Simulation summary

crystal  space group  functional  result
Y4AsP2  C2/c  r²SCAN  mass density 4.51 g/cm3; formation energy ΔE_cp relative to the most competing phases 24 meV per atom; crystal binding energy relative to isolated atoms 5.30 eV/atom; total density of states (TDOS) at E_F 0.37 per eV per atom
β1-Ni3Si  -  PBE  volume per atom 10.8 Å³ per atom
tetragonal BaEu2O5Pd  P4/mbm  PBEsol with Hubbard-I f levels  calculated band gap in the Hubbard-I approximation (zero or set by a 4f level) 2.4 eV
tetragonal Ge2LaMn  I-4m2  r²SCAN  magnetic moment per atom 0.04 μ_B/atom
tetragonal CrCsO2  I-4  HSE06  calculated electronic band gap 0.58 eV
rhombohedral AgC2CuN2  R-3m  r2SCAN+rVV10  mass density 3.85 g/cm3; formation energy ΔE_cp relative to the most competing phases 452 meV per atom; crystal binding energy relative to isolated atoms 4.95 eV/atom
rhombohedral BiCsF6  R-3  HSE06  calculated electronic band gap 5.40 eV
NiI2Br2  C2/m  r2SCAN+rVV10  calculated electronic band gap 0.60 eV